Simulation summary

According to DFT (LDA), rhombohedral Te (R-3) (remark: doubtful: it relaxed to a cell whose proportions differ from the given one's by over 8%) has a ΔE relative to P3121 of 36.61 meV atom⁻¹.
At the PBEsol+D3 level, trigonal Se (P3221) (remark: doubtful: it includes the strain energy of another functional's geometry) shows a ΔE relative to P3121 of 74.00 meV atom⁻¹.
At the PET-OMat-S (machine-learned potential) level, beta-cristobalite SiO2 (I-42d) shows a ΔE relative to P3121 of -9.55 meV atom⁻¹.